Relaxed structures from a DFT study of Be on Al's site at the Al core of the 90° Shockley partial in AlAs (F-43m)

They can include metastable forms and reference structures, such as a clean host or a free molecule. Learned potentials proposed many of the starting structures, and made any amorphous part.

The defect in the dipole's cell (Al287As288Be, charge -1), relaxed in r2SCAN:
576
Lattice="19.6482 -19.728 0.0167 22.0094 19.728 -0.0284 0 0 16.0645" pbc="T T T"
As 20.441 -16.858 0.031
Al 22.734 -16.028 0.031
As 15.681 -13.564 0.027
As 22.63 -13.569 0.017
Al 18.002 -12.739 0.024
As 10.993 -10.277 0.031
As 17.977 -10.272 0.014
Al 20.299 -9.452 0.008
Al 13.325 -9.436 0.01
Al 29.491 -6.273 0.009
Al 8.626 -6.124 0.024
As 29.518 -3.855 -0.002
As 8.549 -3.653 0.029
As 36.229 -3.728 0.048
Al 3.821 -2.869 0.026
As 38.189 -0.42 0.013
Al 1.118 0.414 0.036
As 35.469 2.829 0.029
As 7.637 2.882 -0.001
Al 37.783 3.691 0.013
As 30.666 6.084 0.028
As 16.731 6.173 -0.009
As 23.642 6.167 -0.009
Al 19.036 6.992 -0.011
Al 25.98 6.974 -0.002
Al 32.997 6.953 0.017
As 19.057 9.448 -0.001
As 26.009 9.445 0
Al 14.455 10.245 0.014
Al 21.362 10.279 -0.006
Al 28.338 10.271 0.014
As 21.321 12.739 -0.004
As 28.314 12.746 0.002
Al 16.693 13.55 0.013
Al 23.63 13.563 -0.005
As 23.521 16.023 -0.008
Al 18.849 16.855 0.005
Al 31.771 -2.956 0.107
As 31.464 -0.589 0.098
As 3.466 -0.419 0.095
Al 35.807 0.349 0.112
Al 8.028 0.425 0.068
Al 30.671 3.58 0.066
As 14.417 12.686 0.05
Al 11.089 0.649 1.822
As 12.258 -3.601 1.89
Al 14.679 -2.797 1.95
As 15.046 -0.348 1.887
Al 24.378 0.413 1.918
As 16.983 -16.85 2.038
Al 19.287 -16.021 2.038
As 19.177 -13.561 2.029
As 26.068 -13.522 1.999
Al 14.479 -12.77 2.036
Al 21.483 -12.74 2.024
As 14.478 -10.281 2.024
As 21.449 -10.281 2.015
As 28.341 -10.268 1.993
Al 16.812 -9.45 2.023
Al 23.753 -9.451 2.011
Al 30.661 -9.513 2.001
Al 9.829 -9.418 2.041
As 30.648 -7.088 1.999
As 16.856 -6.978 2.02
As 23.779 -6.997 2.004
As 9.84 -6.919 2.032
Al 19.195 -6.161 2.009
Al 26.088 -6.187 1.997
Al 12.19 -6.089 1.968
As 5.045 -3.67 2.041
As 19.329 -3.698 2.008
As 26.177 -3.733 1.991
Al 21.672 -2.862 1.991
Al 28.485 -2.929 1.992
As 28.826 -0.486 2.008
As 22.012 -0.413 1.977
Al 17.422 0.413 1.977
Al 39.338 0.418 2.001
As 4.237 2.87 2.019
As 17.74 2.867 1.983
As 24.702 2.866 1.979
As 10.944 3.033 1.97
Al 27.087 3.647 1.98
Al 34.22 3.559 2.047
Al 13.287 3.748 1.971
Al 20.057 3.702 1.986
Al 6.491 3.764 1.986
As 27.15 6.128 1.998
As 34.159 6.072 2.019
As 13.295 6.188 1.987
As 20.171 6.162 1.996
Al 29.501 6.932 2.036
Al 8.71 7.028 1.964
Al 15.599 6.989 1.999
Al 22.488 6.995 1.996
As 15.606 9.433 2.013
As 29.519 9.428 2.02
As 22.522 9.459 2.002
Al 17.901 10.267 2.004
Al 24.843 10.284 2.004
As 17.859 12.719 2.008
As 24.816 12.752 2.005
Al 20.15 13.556 2.003
Al 27.137 13.588 2.011
As 20.037 16.01 1.997
Al 22.324 16.846 1.997
As 22.018 19.302 2.003
Al 32.917 -6.209 2.072
As 32.869 -3.768 2.137
Al 7.369 -2.796 2.069
Al 35.107 -2.809 2.057
As 34.584 -0.434 2.061
Al 4.67 0.428 2.072
As 31.808 2.733 2.113
As 7.076 -0.336 2.191
Al 31.24 0.299 2.289
As 11.817 -0.444 3.849
Al 27.674 0.395 3.914
Al 35.914 0.379 3.887
As 20.449 -16.854 4.045
Al 22.744 -16.025 4.047
As 15.693 -13.56 4.038
As 22.634 -13.569 4.032
Al 18.011 -12.737 4.035
Al 24.927 -12.738 4.025
As 10.993 -10.285 4.043
As 17.984 -10.273 4.027
As 24.887 -10.289 4.016
Al 20.303 -9.454 4.022
Al 27.189 -9.486 4.005
Al 13.317 -9.415 4.025
As 27.186 -7.052 4.004
As 20.341 -6.994 4.014
As 13.338 -6.92 4.006
Al 29.505 -6.332 4.004
Al 22.657 -6.162 4.009
Al 15.691 -6.112 4.014
Al 8.679 -6.036 4.046
As 29.498 -3.922 3.98
As 22.778 -3.706 4.002
As 36.277 -3.74 4.021
As 15.784 -3.632 4.005
Al 3.799 -2.875 4.04
Al 18.174 -2.854 4.004
Al 25.099 -2.882 3.994
Al 11.169 -2.837 3.959
As 3.473 -0.42 4.034
As 18.497 -0.404 4.018
As 25.367 -0.428 3.981
As 38.269 -0.418 4.021
Al 1.142 0.419 4.021
Al 14.117 0.441 4.003
Al 20.867 0.424 3.984
As 28.219 2.822 4.021
As 35.497 2.842 4.037
As 14.336 2.888 3.992
As 21.195 2.874 3.99
As 7.559 3.021 4.026
Al 16.643 3.705 3.999
Al 23.538 3.702 3.982
Al 37.804 3.702 4.016
Al 9.836 3.844 4.03
As 16.723 6.159 4.007
As 23.647 6.169 3.998
As 9.856 6.269 3.976
Al 32.996 6.943 4.023
Al 12.17 7.013 3.997
Al 19.03 6.985 4.004
Al 25.984 6.986 3.998
As 12.161 9.446 4.002
As 19.053 9.44 4.008
As 26.023 9.463 4.008
Al 14.463 10.246 4.019
Al 21.357 10.274 4.01
Al 28.356 10.302 4.018
As 14.436 12.683 4.036
As 21.317 12.732 4.01
As 28.357 12.794 4.015
Al 16.715 13.541 4.017
Al 23.623 13.557 4.011
As 23.507 16.015 4.007
Al 18.89 16.854 4.009
As 8.699 -3.513 4.057
Al 30.651 3.57 4.102
As 30.658 6.073 4.065
Al 31.721 -3.036 4.184
Al 8.042 0.628 4.312
As 31.252 -0.624 4.707
Al 10.345 0.623 5.481
As 28.932 -0.615 5.751
As 34.913 -0.457 5.945
As 19.176 -13.561 6.047
As 26.065 -13.519 6.05
Al 14.517 -12.73 6.043
Al 21.485 -12.741 6.043
As 14.494 -10.255 6.03
As 21.449 -10.281 6.032
As 28.341 -10.26 6.018
Al 23.755 -9.452 6.023
Al 30.658 -9.497 6.029
Al 9.83 -9.419 6.048
Al 16.824 -9.436 6.029
As 30.652 -7.064 6.032
As 16.861 -6.968 6.012
As 23.78 -7 6.018
Al 19.198 -6.158 6.016
Al 26.092 -6.202 6.013
Al 12.188 -6.081 6.036
As 26.173 -3.753 6.005
As 5.009 -3.708 6.041
As 19.326 -3.699 6.003
As 12.249 -3.588 6.046
Al 28.493 -3.027 5.975
Al 21.666 -2.863 6.005
Al 35.152 -2.921 6.028
Al 14.663 -2.797 6.049
As 21.984 -0.412 5.993
Al 24.31 0.441 5.984
Al 39.385 0.429 6.012
As 4.217 2.874 6.049
As 17.749 2.868 6.01
As 24.673 2.887 6.002
As 10.985 2.953 5.969
Al 20.068 3.7 6.002
Al 27.039 3.698 5.993
Al 34.307 3.68 6.048
Al 13.271 3.751 6.006
As 13.297 6.193 6
As 20.173 6.162 6.011
As 27.133 6.165 6.017
As 34.204 6.153 6.034
Al 8.711 7.031 5.999
Al 15.601 6.993 6.017
Al 22.491 6.989 6.008
Al 29.484 6.963 6.043
As 15.609 9.438 6.025
As 29.512 9.449 6.031
As 22.519 9.451 6.016
Al 17.91 10.258 6.017
Al 24.839 10.27 6.017
As 17.873 12.706 6.014
As 24.802 12.733 6.018
Al 20.161 13.555 6.021
Al 27.12 13.561 6.019
As 20.053 16.012 6.017
Al 22.34 16.852 6.023
As 22.077 19.315 6.028
As 16.981 -16.848 6.058
Al 19.29 -16.023 6.057
As 9.84 -6.922 6.05
Al 32.954 -6.278 6.075
As 32.927 -3.845 6.131
Al 7.317 -2.82 6.055
As 6.759 -0.416 6.132
Al 4.483 0.413 6.09
Al 17.371 0.423 6.051
As 31.97 2.812 6.138
Al 6.479 3.763 6.061
As 14.983 -0.346 6.15
Al 32.664 0.426 6.404
As 10.209 -0.413 7.742
Al 27.933 0.413 7.85
As 25.536 -0.411 7.919
Al 35.983 0.386 7.944
Al 24.923 -12.694 8.045
As 17.979 -10.265 8.042
As 24.901 -10.247 8.034
Al 13.325 -9.436 8.042
Al 20.302 -9.448 8.038
Al 27.21 -9.441 8.024
As 13.367 -6.959 8.021
As 20.34 -6.985 8.028
As 27.233 -6.993 8.024
Al 22.661 -6.155 8.023
Al 29.55 -6.215 8.035
Al 15.716 -6.149 8.028
As 29.616 -3.754 8.022
As 36.287 -3.787 8.028
As 15.847 -3.689 8.015
As 22.79 -3.692 8.011
Al 18.209 -2.868 8.019
Al 25.118 -2.859 7.999
Al 10.836 -2.798 7.959
As 18.575 -0.425 8
As 38.301 -0.43 8.027
Al 20.893 0.43 7.999
As 7.63 2.878 8.033
As 21.199 2.881 8.015
As 28.247 2.857 7.977
As 14.415 3.017 8.018
Al 23.534 3.714 8.013
Al 37.81 3.704 8.044
Al 9.879 3.781 7.981
Al 16.699 3.771 8.021
As 9.857 6.22 7.991
As 16.758 6.211 8.025
As 23.638 6.174 8.024
Al 12.163 6.997 8.01
Al 19.057 7.015 8.023
Al 25.973 6.982 8.03
Al 32.995 6.96 8.039
As 12.16 9.429 8.012
As 26.002 9.448 8.033
As 19.067 9.465 8.03
Al 14.464 10.228 8.041
Al 21.371 10.284 8.028
Al 28.331 10.268 8.041
As 21.326 12.741 8.033
As 28.3 12.737 8.034
Al 16.726 13.498 8.025
Al 23.634 13.561 8.032
As 23.522 16.02 8.033
Al 18.895 16.833 8.029
As 20.445 -16.854 8.071
Al 22.735 -16.021 8.071
As 15.686 -13.557 8.058
As 22.638 -13.559 8.053
Al 18.009 -12.733 8.054
As 10.991 -10.273 8.062
Al 8.61 -6.137 8.06
As 8.519 -3.678 8.068
Al 3.82 -2.872 8.067
As 3.475 -0.421 8.145
Al 1.143 0.419 8.095
Al 7.921 0.404 8.112
As 35.491 2.829 8.06
Al 30.653 3.622 8.084
As 30.656 6.11 8.052
As 14.437 12.667 8.074
Al 31.94 -3.022 8.199
Al 13.975 0.622 8.265
As 32.504 -0.617 8.694
Al 11.665 0.617 9.416
As 34.766 -0.61 9.83
As 12.263 -3.575 9.906
As 28.817 -0.473 9.905
As 26.069 -13.527 10.035
As 21.453 -10.275 10.046
As 28.337 -10.269 10.027
Al 30.656 -9.522 10.035
Al 23.758 -9.442 10.043
As 30.645 -7.095 10.033
As 16.856 -6.977 10.048
As 23.788 -6.986 10.032
Al 19.195 -6.161 10.038
Al 26.099 -6.175 10.027
Al 12.193 -6.065 9.996
As 19.332 -3.698 10.033
As 26.194 -3.716 10.01
Al 21.674 -2.858 10.019
Al 28.51 -2.933 10.018
Al 14.708 -2.816 10.01
As 22.031 -0.408 9.993
Al 17.555 0.416 10.039
Al 24.386 0.427 9.95
As 10.978 2.94 9.969
As 17.777 2.877 10.026
As 24.701 2.878 10.01
Al 20.082 3.714 10.031
Al 27.077 3.667 10.019
Al 6.49 3.755 10.017
Al 13.243 3.808 9.999
As 27.148 6.142 10.031
As 34.153 6.078 10.043
As 13.304 6.237 10.03
As 20.182 6.174 10.034
Al 8.712 7.025 9.993
Al 15.613 7.001 10.035
Al 22.496 7.001 10.037
As 15.616 9.44 10.049
As 29.518 9.444 10.05
As 22.524 9.463 10.041
Al 17.911 10.268 10.043
Al 24.844 10.283 10.044
As 24.813 12.749 10.045
Al 20.158 13.552 10.043
Al 27.134 13.583 10.048
As 20.042 16.009 10.045
Al 22.329 16.847 10.041
As 16.99 -16.845 10.075
Al 19.297 -16.016 10.077
As 19.178 -13.556 10.062
Al 14.479 -12.768 10.066
Al 21.486 -12.735 10.059
As 14.477 -10.281 10.057
Al 9.832 -9.409 10.072
Al 16.812 -9.45 10.053
As 9.845 -6.912 10.063
Al 32.94 -6.314 10.124
As 5.038 -3.679 10.08
Al 35.154 -3.04 10.053
Al 7.36 -2.803 10.112
As 15.281 -0.42 10.064
Al 4.658 0.422 10.132
Al 39.342 0.429 10.053
As 31.766 2.783 10.137
As 4.233 2.867 10.057
Al 34.202 3.573 10.057
Al 29.494 6.954 10.067
As 17.866 12.718 10.051
As 22.021 19.304 10.059
As 32.901 -3.889 10.233
As 7.038 -0.352 10.256
Al 31.068 0.4 10.374
As 11.832 -0.386 11.734
Al 27.728 0.386 11.912
As 24.885 -10.29 12.048
Al 27.187 -9.486 12.038
As 27.182 -7.051 12.035
As 20.34 -6.993 12.043
As 13.341 -6.91 12.035
Al 29.501 -6.332 12.038
Al 22.656 -6.159 12.037
As 29.495 -3.919 12.01
As 22.783 -3.7 12.026
Al 18.195 -2.856 12.039
Al 25.106 -2.873 12.019
Al 11.209 -2.759 11.976
As 25.404 -0.42 11.997
As 38.127 -0.423 11.994
Al 14.136 0.407 12.048
Al 20.948 0.424 12.037
Al 35.739 0.403 12.001
As 28.225 2.824 12.043
As 14.339 2.874 11.983
As 21.216 2.879 12.035
As 7.576 3.002 12.047
Al 16.638 3.699 12.026
Al 23.554 3.705 12.03
Al 37.794 3.69 12.044
Al 9.862 3.809 11.981
As 9.861 6.244 11.993
As 16.728 6.157 12.041
As 23.656 6.171 12.038
Al 12.165 7.012 12.037
Al 19.031 6.988 12.042
Al 25.993 6.986 12.044
As 12.155 9.444 12.041
As 26.029 9.463 12.046
Al 21.357 10.276 12.049
As 28.367 12.799 12.049
Al 18.869 16.851 12.044
As 20.451 -16.855 12.086
Al 22.748 -16.026 12.083
As 15.68 -13.57 12.07
As 22.633 -13.57 12.067
Al 18.003 -12.743 12.067
Al 24.927 -12.739 12.056
As 10.995 -10.278 12.074
As 17.979 -10.278 12.057
Al 20.3 -9.455 12.053
Al 13.318 -9.406 12.057
Al 15.7 -6.124 12.055
Al 8.69 -6.021 12.075
As 36.265 -3.757 12.103
As 15.808 -3.655 12.057
As 8.728 -3.501 12.082
Al 3.799 -2.877 12.079
As 3.472 -0.421 12.103
As 18.613 -0.417 12.066
Al 1.133 0.417 12.085
As 35.457 2.854 12.052
Al 30.636 3.623 12.144
As 30.651 6.111 12.094
Al 32.996 6.953 12.058
As 19.052 9.445 12.052
Al 14.467 10.217 12.065
Al 28.361 10.307 12.056
As 14.442 12.646 12.104
As 21.314 12.735 12.054
Al 16.713 13.519 12.068
Al 23.622 13.558 12.05
As 23.504 16.017 12.052
Al 31.718 -3.032 12.218
Al 8.072 0.608 12.336
As 31.218 -0.619 12.612
Al 10.416 0.663 13.409
As 28.905 -0.633 13.786
As 28.336 -10.276 14.046
As 23.767 -7.005 14.047
Al 26.077 -6.207 14.044
As 26.15 -3.758 14.032
As 19.34 -3.701 14.041
Al 28.472 -3.048 14.02
Al 21.682 -2.863 14.041
Al 17.433 0.411 14.049
Al 24.371 0.424 14.044
Al 39.259 0.411 14.045
As 17.742 2.866 14.042
As 24.692 2.877 14.043
As 10.986 2.981 13.971
Al 13.289 3.715 14.006
Al 20.062 3.699 14.039
Al 27.062 3.671 14.049
As 13.302 6.166 14.032
As 20.173 6.16 14.046
Al 8.715 7.015 14.012
Al 15.597 6.985 14.049
Al 22.492 6.987 14.045
As 16.958 -16.855 14.087
Al 19.274 -16.032 14.087
As 19.165 -13.569 14.079
As 26.067 -13.527 14.078
Al 14.515 -12.728 14.08
Al 21.475 -12.747 14.073
As 14.494 -10.253 14.061
As 21.44 -10.287 14.063
Al 23.745 -9.458 14.053
Al 30.65 -9.504 14.063
Al 9.835 -9.414 14.084
Al 16.826 -9.441 14.065
As 30.631 -7.076 14.068
As 16.868 -6.976 14.052
As 9.849 -6.914 14.08
Al 32.927 -6.276 14.115
Al 19.203 -6.16 14.052
Al 12.195 -6.062 14.063
As 5.023 -3.705 14.074
As 12.266 -3.566 14.068
Al 35.088 -2.916 14.098
Al 7.339 -2.829 14.073
Al 14.69 -2.79 14.09
As 34.822 -0.457 14.055
As 22.036 -0.416 14.051
Al 4.529 0.414 14.139
As 31.955 2.841 14.133
As 4.232 2.871 14.081
Al 34.279 3.688 14.094
Al 6.495 3.757 14.072
As 27.145 6.146 14.056
As 34.204 6.16 14.066
Al 29.49 6.964 14.095
As 15.608 9.429 14.074
As 22.521 9.45 14.052
As 29.517 9.452 14.07
Al 17.902 10.266 14.061
Al 24.842 10.27 14.053
As 17.859 12.718 14.078
As 24.808 12.735 14.053
Al 20.147 13.565 14.059
Al 27.128 13.564 14.051
As 20.027 16.026 14.061
Al 22.317 16.858 14.057
As 21.99 19.315 14.05
As 32.872 -3.851 14.177
As 6.825 -0.418 14.192
As 15.057 -0.348 14.171
Al 32.55 0.431 14.344
As 10.451 -0.349 15.799
Al 28.04 0.345 15.943
As 13.367 -6.957 16.05
Al 25.118 -2.855 16.043
Al 10.882 -2.803 16.008
As 25.578 -0.422 15.987
Al 20.893 0.42 16.041
As 28.273 2.814 16.025
As 14.346 2.857 16.033
As 21.196 2.873 16.047
Al 16.63 3.727 16.045
Al 23.537 3.704 16.048
Al 9.867 3.799 15.97
As 9.859 6.229 16.022
Al 12.172 6.988 16.032
As 12.16 9.422 16.045
Al 24.914 -12.709 16.07
As 24.882 -10.268 16.064
Al 27.189 -9.475 16.053
As 20.338 -6.989 16.065
As 27.186 -7.04 16.055
Al 15.718 -6.153 16.065
Al 22.658 -6.16 16.06
As 15.855 -3.694 16.056
As 22.791 -3.698 16.051
Al 18.216 -2.869 16.053
As 18.562 -0.423 16.05
Be 14.58 0.68 16.053
